compound; space group; system; theory; result
LiMoN2; R3m; -; r²SCAN; V/N 10 Å^3/atom
BiInS2; P21/m; (20-1)-oriented surface; r2SCAN+rVV10; specific surface energy 0.5 J m⁻²